Crystal  Symmetry  Functional  R2SCAN gap without the coupling [eV]
TaIn3O7  P-1, #2  r2SCAN  2.16